{"compound": "Al2O3/4H-SiC(0001)", "system": "Al atom (bonded to 4 O at 1.80 to 2.14 Å and 1 C at 2.06 Å; 1.1 Å into the amorphous Al2O3 from the interface at the C face (000-1) of 4H-SiC) in a stack", "method": "r²SCAN ΔSCF on HSE06 geometries", "remark": "atoms' shifts narrowly missed their lab check; one small model of the interface; the frozen core made Al's shifts 12% off in test molecules", "Al 2p core-level shift with respect to the mean binding energy in the a-Al2O3 interior [eV]": -0.60}
{"compound": "anatase cell of 8 TiO2 units in which aluminum replaces 2 of the titanium atoms and 1 oxygen atom is missing", "system": "lowest arrangement found, (101) film at +2% biaxial strain, space group P-1, the ideal anatase cell's axes, single domain at 0 K and fixed strain", "method": "LDA", "remark": "the same calculation in r2SCAN+rVV10 missed its lab check; for one orientation of the dopants", "secant permittivity along the film normal between ±1 MV/cm": 15.8, "induced OOP polarization at a bias field of 1 MV/cm [μC/cm²]": 1.31, "energy-storage density W at 1 MV/cm normal to the film [J/cm³]": 0.65}
{"compound": "gas-phase reaction Lu(OEt)3 → LuH(OEt)2 + MeCHO", "method": "transition-state theory on CCSD(T)//PBE0-D3(BJ)", "remark": "not checked against measurements; the saddle lies below the separated products", "log10 of the high-pressure-limit unimolecular rate constant k∞ in s⁻¹ at 200 °C": -7.1, "log10 of the high-pressure-limit unimolecular rate constant k∞ in s⁻¹ at 300 °C": -2.6, "log10 of the high-pressure-limit unimolecular rate constant k∞ in s⁻¹ at 400 °C": 0.6}
{"compound": "a-Al2O3 (7.2 OH/nm²)", "system": "reaction [C6H6N]* + MoOCl4 → Cl* + [C6H6N]MoOCl3 at a full inhibitor layer of aniline (bound by aniline + OH* → C6H6N* + H2O; 4.5 per nm²), 1.11 nm² cell", "method": "r²SCAN+rVV10", "remark": "not checked against measurements; a higher saddle may lie on the way; from a constrained structure, not a true saddle; one patch of a glass that a learned potential made; the constraint may raise the top; the slab has a lower form", "energy of the transition state with respect to the separated reactants [eV]": 2.66}
{"compound": "Ge-doped monoclinic Hf0.5Zr0.5O2 (P21/c) with 6.25% of cation sites substituted", "system": "stress-free, one quasi-random Hf15Zr15Ge2O64 cell", "method": "GGA-PBEsol", "remark": "not checked against measurements", "minimum pseudocubic lattice parameter [angstrom]": 5.098, "second-longest pseudocubic lattice parameter [angstrom]": 5.146, "longest edge of the pseudocubic cell [angstrom]": 5.309}
{"compound": "Si", "system": "substitutional zinc atom next to a substitutional zinc atom, charge +1, spin 1/2, about C2h symmetry, nucleus: Si with 4 Si at 2.35 to 2.36 Å, 3.82 Å from the atom with the most spin, mean of 2 alike", "method": "HSE", "remark": "probably depends on the cell's size; sensitive to the k-mesh", "spin density integrated over the atom's Voronoi cell [electrons]": 0.015, "local s-channel spin population (PAW-sphere projection) [electrons]": 0.001, "PAW-sphere p spin population of the atom [electrons]": 0.007}
{"compound": "amorphous Si3N4 with 4.3 NH2 and 4.3 NH per 100 Å² of surface", "system": "reaction NH2* + HexSH → C6H13S* + NH3 (HexSH = hexanethiol), 1.16 nm² cell", "method": "HSE06-D3(BJ)//r²SCAN+rVV10", "remark": "r2SCAN+rVV10 missed its lab check on barriers; a higher saddle may lie on the way; its edge-sharing tetrahedra may be unusually reactive; one patch of a glass that a learned potential made; the slab has a lower form", "reaction barrier from the adsorbed state [eV]": 0.98, "energy of the transition state with respect to the separated reactants [eV]": -0.04}
{"compound": "diamond (C)", "system": "copper at an interstitial site, in the lowest form on its migration path", "method": "r²SCAN", "remark": "a rival form or path lies close; this method missed its lab check", "relaxation volume ΔV_rel of the 0 charge state [Å^3]": 16.8}
{"compound": "HfO2 + 18.8 at.% Sm (cation basis), orthorhombic Pbca, antipolar, with 4.69% of O sites empty to balance the dopant charge", "system": "stress-free, one quasi-random Hf26Sm6O61 cell", "method": "r²SCAN", "remark": "not checked against measurements; a more distorted form of the stress-free antipolar phase is lower", "minimum pseudocubic lattice parameter [angstrom]": 5.122, "second-longest pseudocubic lattice parameter [angstrom]": 5.162, "longest edge of the pseudocubic cell [angstrom]": 5.261}
{"compound": "free pair of neutral cadmium and indium atoms", "system": "lowest electronic state found, relative to the separate atoms", "method": "scalar-relativistic Hartree-Fock", "remark": "not checked against measurements", "energy relative to the separated atoms at R = 0.35 Å [eV]": 8968.8, "energy relative to the separated atoms at R = 0.4 Å [eV]": 6202.9, "energy relative to the separated atoms at R = 0.45 Å [eV]": 4495.4, "energy relative to the separated atoms at R = 0.5 Å [eV]": 3355.3, "energy relative to the separated atoms at R = 0.6 Å [eV]": 1918.2, "energy relative to the separated atoms at R = 0.7 Å [eV]": 1105.2}
{"compound": "splitting of CH3N(CH3)CH2CHN(CH3)CH3* into CH3N(CH3)CH2CHN(CH2)CH3* and H* on the NiSi2(111) facet", "method": "non-spin-polarized r²SCAN+rVV10//rev-vdW-DF2", "remark": "the same calculation in rev-vdW-DF2 missed its lab check; these minima needn't be the lowest", "forward reaction barrier relative to the local minimum directly before the TS [eV]": 1.087, "reverse activation energy relative to the adjacent product-side local minimum [eV]": 0.165}
{"compound": "amorphous indium gallium oxide (In:Ga = 2:1 in atomic ratio) with interstitial hydrogen", "system": "charge +1, as a hydroxyl whose O is bonded to In at 2.10 Å, In at 2.12 Å, with the next O 1.83 Å from H", "method": "r²SCAN", "remark": "a learned potential made the glass; this method's wavenumbers just missed their lab check", "ν_O-H (harmonic) [cm^-1]": 3386, "oxygen–hydrogen bond length [angstrom]": 0.982, "H Bader charge [e]": 0.60}
{"compound": "a-InGaZnO4 (cooling rate 270 K/ps)", "system": "O atom (bonded to 1 Ga and 3 Zn; 3.91 Å from the defect) at an O vacancy holding one H (charge +1; as H on metal; the missing O was bonded to 2 In, 1 Ga and 1 Zn; nearest metals In at 2.0 Å, Zn at 2.2 Å, In at 2.8 Å, Ga at 3.3 Å and Ga at 3.5 Å)", "method": "LAK on r²SCAN geometries", "remark": "such values missed their lab check; a learned potential made the glass; includes a lasting rearrangement of the glass", "¹⁷O quadrupolar coupling constant C_Q [MHz]": -3.37}
{"compound": "bare (111)-oriented aluminum surface", "system": "C atom (bonded to 2 C and N) of intact adsorbed aniline, coverage 0.91 per nm²", "method": "r²SCAN+rVV10", "interatomic distance between bonded C atoms [angstrom]": 1.39, "bonded C–N distance [angstrom]": 1.43, "vertical position with respect to the top non-H surface atom prior to adsorption [angstrom]": 3.0}
{"compound": "reaction Mo(CH3C(O)CC(CH3)O)(acac)2* → Mo(acac)2* + CH3C(O)CC(CH3)O* on Mo(110)", "system": "acac: acetylacetonate", "method": "harmonic transition-state theory on r²SCAN+rVV10//rev-vdW-DF2", "remark": "the same calculation in rev-vdW-DF2 missed its lab check on barriers", "log10 of the forward rate coefficient in s⁻¹ at 200 °C": 6.3, "log10 of the forward rate coefficient in s⁻¹ at 300 °C": 7.6, "log10 of the forward rate coefficient in s⁻¹ at 400 °C": 8.4, "base-10 logarithm of the per-site reverse rate constant in s⁻¹ at 300 °C and unit coverages": -5.5}
{"compound": "H-elimination step cyclo[C(CH2CH3)CH(O)CHCHCHCH]* → cyclo[C(CH2CH2)CH(O)CHCHCHCH]* + H* on an Ru(10-11) slab", "method": "optB88-vdW//rev-vdW-DF2", "remark": "not checked against measurements", "reaction energy at infinite separation of the adsorbed species [eV]": -0.22}
{"compound": "reaction AlCpCl* → AlCl* + (Cp)* on Al-terminated θ-CuAl2(001)", "method": "harmonic transition-state theory on optB88-vdW//rev-vdW-DF2", "remark": "the same calculation in rev-vdW-DF2 missed its lab check on barriers; no saddle was found on the path", "log10 of the forward rate coefficient in s⁻¹ at 200 °C": 11.2, "log10 of the forward rate coefficient in s⁻¹ at 300 °C": 11.4, "log10 of the forward rate coefficient in s⁻¹ at 400 °C": 11.5, "base-10 logarithm of the per-site reverse rate constant in s⁻¹ at 300 °C and unit coverages": 11.9}
{"compound": "gaseous ScCp2I", "method": "PBE0-D3(BJ)", "permanent electric dipole moment [D]": 4.36, "E(HOMO) [eV]": -6.21, "calculated HOMO/LUMO gap, ΔE_H-L [eV]": 4.30, "ZPE [kJ mol⁻¹]": 445.8, "S°_298 [J/(mol K)]": 465, "harmonic frequency of the strongest IR band [cm^-1]": 817}
{"compound": "SrNi2Ge", "space_group": "P6_3/mmc", "method": "r²SCAN", "remark": "not checked against measurements", "ballistic conductance per unit area across the (0001) plane [×10¹⁵ S/m²]": 0.195, "ballistic conductance per unit area across the (10-10) plane [×10¹⁵ S/m²]": 0.877, "ballistic conductance per unit area across the (11-20) plane [×10¹⁵ S/m²]": 0.863, "ballistic conductance per unit area across the (10-11) plane [×10¹⁵ S/m²]": 0.833, "orientation-averaged ballistic conductance per unit area [×10¹⁵ S/m²]": 0.697}
{"compound": "reaction Ti(HN(CH3)2)(N(CH3)2)(NH2)* → Ti(N(CH3)2)(NH2)* + HN(CH3)2* on N/Ti-terminated TiN(100)", "method": "optB88-vdW//rev-vdW-DF2", "remark": "the same calculation in rev-vdW-DF2 missed its lab check", "transition-state energy relative to the adsorbed reactant [eV]": 0.60}
{"compound": "Ag substituting for Ni at the Σ3 (112)[1-10] symmetric tilt grain boundary in CsCl-type NiAl", "system": "one solute atom per 0.80 nm²", "method": "RPBE", "remark": "not checked against measurements", "solute-induced change in the work of separation per solute atom in the Rice-Wang model, lowest-energy site on either fracture surface (negative = embrittling) [eV]": -1.09}
{"compound": "gas-phase reaction SiH3(StBu) → SiH3(SH) + Me2C=CH2", "method": "transition-state theory on CCSD(T)//PBE0-D3(BJ)", "remark": "not checked against measurements", "log10 of the high-pressure-limit unimolecular rate constant k∞ in s⁻¹ at 200 °C": -11.9, "log10 of the high-pressure-limit unimolecular rate constant k∞ in s⁻¹ at 300 °C": -7.3, "log10 of the high-pressure-limit unimolecular rate constant k∞ in s⁻¹ at 400 °C": -4.2}
{"compound": "cyclo[CH2CH2CH2CHCH]* → cyclo[CH2CH2CHCHCH]* + H* on the Al-terminated (100) surface of RuAl", "method": "harmonic transition-state theory on RPBE//rev-vdW-DF2", "log10 of the forward rate coefficient in s⁻¹ at 200 °C": 4.1, "log10 of the forward rate coefficient in s⁻¹ at 300 °C": 5.7, "log10 of the forward rate coefficient in s⁻¹ at 400 °C": 6.8, "base-10 logarithm of the per-site reverse rate constant in s⁻¹ at 300 °C and unit coverages": 6.7, "log10 of the reactive sticking coefficient at 300 °C": -10.5}
{"compound": "perovskite SrTiO3 with 1 Zn for Ti and 1 O vacancy in 8 formula units", "system": "lowest arrangement found, stress-free, space group P1, pseudocubic axes a ≤ b ≤ c", "method": "GGA-PBEsol", "remark": "the same calculation in r2SCAN+rVV10 missed its lab check; the cell is polar, so this may be a frozen ferroelectric's response; omits the quantum motion that keeps real SrTiO3 non-polar", "a-axis soft-mode frequency [cm^-1]": 70, "soft-mode frequency along the b axis [cm^-1]": 70, "soft phonon frequency for polarization along c [cm^-1]": 29, "soft-mode fraction of the ionic dielectric constant along a": 0.20, "fraction of the b-axis ionic permittivity due to the soft mode": 0.14, "soft-mode share of the c-axis lattice permittivity": 0.83}
{"compound": "tin-alloyed rutile TiO2 containing 1 Sn in place of Ti per 8 formula units", "system": "(110) film at 0% biaxial strain, space group C2/m, the ideal rutile cell's axes a ≤ b", "method": "GGA-PBEsol", "remark": "not checked against measurements", "lattice constant a [angstrom]": 4.623, "lattice constant b [angstrom]": 4.623, "c-axis length [angstrom]": 2.974, "unit-cell volume per formula unit (V/Z) [Å^3]": 31.77, "largest deviation of α, β or γ from 90° [°]": 0.3}
{"compound": "amorphous Ga-Zn oxide (Ga:Zn = 2:1)", "system": "Ga atom (bonded to 4 O; 2.99 Å from the defect) at an O vacancy holding two H (charge 0; as two H on metals; the missing O was bonded to 3 Ga; nearest metals Ga at 1.6 Å, Ga at 2.2 Å, Ga at 3.1 Å, Zn at 3.2 Å and Ga at 3.3 Å)", "method": "HSE06 on r²SCAN geometries", "remark": "such values missed their lab check; a learned potential made the glass", "C_Q(⁷¹Ga) [MHz]": 22.8}
{"compound": "W (110), bare", "system": "reaction Hf(NEtMe)4 → C12H31HfN4* + H* (by C-H scission; Hf(NEtMe)4 = tetrakis(ethylmethylamido)hafnium) at a full inhibitor layer of bis(dimethylamino)dimethylsilane (bound by SiMe2(NMe2)2 → SiC4H12N* + C2H6N*; 1.3 per nm²), less one molecule per cell,, 1.48 nm² cell", "method": "r²SCAN+rVV10", "remark": "not checked against measurements", "energy of the transition state with respect to the separated reactants [eV]": -1.86, "reaction barrier from the adsorbed state [eV]": 0.42, "shift of the transition-state energy by the inhibitor, inhibited less uninhibited surface, each at its best site [eV]": 1.55, "final-state energy with products adsorbed, relative to reactants at infinite separation [eV]": -3.11}
{"compound": "gas-phase dissociative ionization e⁻ + AcOMe → CH3OCO + CH3⁺ + 2 e⁻", "system": "parent molecule: methyl acetate", "method": "r²SCAN-D4//ωB97X-D3(BJ)", "thermodynamic threshold energy at 0 K [eV]": 13.88}
{"compound": "(101) face of alpha-cristobalite SiO2 carrying 4.9 hydroxyls per square nanometre as single silanols", "system": "surface Si atom (bonded to 4 O, and to N of the adsorbate; 1.2 Å below the adsorbate-free surface's top heavy atom) beside the adsorbed product of the step O-Hf(NEtMe)3* + N2H4 → O-Hf(NEtMe)2(NHNH2)* + HNEtMe (earlier: Hf(NEtMe)4 binds at O-H and loses NEtMe as HNEtMe), coverage 0.61 per nm²", "method": "r²SCAN on r²SCAN+rVV10 geometries", "remark": "the product may have lower forms", "Bader effective charge of silicon in the ground state [e]": 3.23, "atoms-in-molecules (AIM) charge on Si with the core vacancy present and its charge counted [e]": 3.38}
{"compound": "P-4m2 phase of Si3Ge with antimony substituted for 2.08% of its silicon atoms (7.5×10²⁰ dopants per cm³)", "system": "ordered alloy, periodic array of neutral dopants, site beside 2 Si and 2 Ge, at the undoped r2SCAN lattice, site symmetry mm2, no spin-orbit coupling", "method": "TASK on r²SCAN geometries", "remark": "the same calculation in HSE06 missed its lab check; another form is close in energy, and other methods may prefer it", "calculated band-gap change ΔE_g for jellium electron doping of the pure host to the same carrier concentration [eV]": -0.025}
{"compound": "AlN(0001) with its topmost Al atoms 75% NH2-capped and 25% NH3-capped, following MoO2Cl2 chemisorption via N-H* + MoO2Cl2 → N-MoO2Cl* + HCl", "system": "reaction MoO2Cl* + H2 → MoHO2* + HCl, 1.00 nm² cell, gas at 10 Pa", "method": "transition-state theory on rev-vdW-DF2//r²SCAN+rVV10", "remark": "not checked against measurements; the adsorbed by-product has given its proton to another atom; the polar slab has an unscreened field; the precursor's own reaction is doubtful; the reference surface relaxed to a lower form", "lg(k_rev/s⁻¹), T = 250 °C": 10.9, "Arrhenius desorption energy E_des of the gaseous product, T = 250 °C [eV]": 0.42, "log10(k_des/s⁻¹) of the gaseous product at 250 °C": 12.2}
{"compound": "t-Hf0.5Zr0.5O2:Ba (P42/nmc) with 3.12% Ba on the cation sublattice and 1.56% charge-compensating V_O on the O sublattice", "system": "clamped to the polar phase's (001) plane at 0% biaxial strain, in its own lowest orientation, one quasi-random Zr16Hf15BaO63 cell", "method": "r²SCAN+rVV10", "remark": "the tetragonal cell is distorted, and is tetragonal only on average", "effective coordination number around Ba": 8.4, "mean Ba bond length [angstrom]": 2.633, "effective coordination number around Hf": 6.4, "mean Hf bond length [angstrom]": 2.122, "effective coordination number around Zr": 6.7, "mean Zr bond length [angstrom]": 2.156}